Calculated properties

Crystal  Space group  Theory  Result
BaYO(BO3)  Pnma  r2SCAN  mass density 4.80 g cm⁻³; ΔE vs. competing phases 48 meV atom⁻¹; cohesive energy (E_coh) 6.67 eV atom⁻¹
LaLiO2  P4/mmm, No. 123  r2SCAN  mass density 5.73 g cm⁻³; ΔE vs. competing phases 138 meV atom⁻¹; cohesive energy (E_coh) 5.70 eV atom⁻¹
OSnZn  P3m1, No. 156  r2SCAN+rVV10  mass density 6.58 g cm⁻³; ΔE vs. competing phases 34 meV atom⁻¹; cohesive energy (E_coh) 3.74 eV atom⁻¹; total density of states (TDOS) at EF 0.16 per eV per atom
Ag3GeInO5  P4/nmm, No. 129  r2SCAN  mass density 7.19 g cm⁻³; ΔE vs. competing phases 204 meV atom⁻¹; cohesive energy (E_coh) 3.80 eV atom⁻¹; total density of states (TDOS) at EF 0.18 per eV per atom